DFT results

The (110) face of Mo4Cr5 [I4/mmm, no. 139] (film 18.9 angstroms in thickness) was studied in HSEsol, where its work function φ equals 4.92 eV.

Cr2GaC [R-3m, no. 166] was studied in WC (remark: doubtful: it includes the strain energy of another functional's geometry), where its E_form equals -0.14 eV atom⁻¹.

Within PET-OMat-S (machine-learned potential), Y4SnSbS2 [P2/m, no. 10] is found to have an elastic Debye temperature θD of 290.1 K.

The (110) face of IrRh4 [I4/m, no. 87] (film 4.2 angstroms in thickness) was studied in hybrid DFT (HSE06), where its density of electronic states g(E) within roughly 0.2 eV on either side of the Fermi level equals 1.135 states/eV per atom.